Computed values

| crystal | space group | case | functional | remark | result |
|---|---|---|---|---|---|
| (112̄1)-oriented Cu₂Ga₃Y surface | P6/mmm, hexagonal | - | the study of adsorption in HSE06 (starting from r²SCAN+rVV10's structures) | - | H adsorption energy (HSE06) -0.243 eV |
| (1 0 0)-oriented ordered Hf₀.₂₅Zr₀.₇₅N surface | Pm3̄m, cubic | - | the study of adsorption in HSE06 (starting from r²SCAN's structures) | on one of two sides that nearly tie | H adsorption energy (HSE06) -0.42 eV; Cl adsorption energy (HSE06) -2.38 eV; HSE06 adsorption energy of H relative to that of Cl 1.96 eV |
| rock-salt PbTe | Fm-3m | (100) surface | the study of adsorption in HSE06 (starting from r²SCAN+rVV10's structures) | at this coverage | H adsorption energy (HSE06) 1.50 eV |
| (011̄2)-oriented AlCOSc surface | R3̄m, rhombohedral | - | the study of adsorption in HSE06 (starting from r²SCAN's structures) | at this coverage | H adsorption energy (HSE06) -0.21 eV |
| (0 0 1)-oriented InS₃Sc surface | I4₁/amd, tetragonal | slab: large | the study of adsorption in HSE06 (starting from r²SCAN's structures) | at this coverage | H adsorption energy (HSE06) 0.95 eV |
| (0 0 1)-oriented Pd₃Sb₃Sr₂ surface | Immm, orthorhombic | - | the study of adsorption in HSE06 (starting from r²SCAN's structures) | on one of two sides that nearly tie | H adsorption energy (HSE06) 0.239 eV; HSE06 adsorption energy of H relative to that of CO 0.61 eV |
| Sr2SnS4 | Ama2 | (110) surface | the study of adsorption in HSE06 (starting from r²SCAN+rVV10's structures) | - | H adsorption energy (HSE06) 0.76 eV |
| Ta5GaB2 | I4/mcm | (001) surface | the study of adsorption in HSE06 (starting from r²SCAN's structures) | - | H adsorption energy (HSE06) -1.35 eV; E_ads of OH (HSE06) -2.465 eV; HSE06 adsorption energy of H relative to that of OH 1.11 eV |